{"formula": "Co3Ni4Rh2", "sg": "C2/m, no. 12", "xc": "DFT (r2SCAN)", "heat of formation [eV per atom]": 0.00}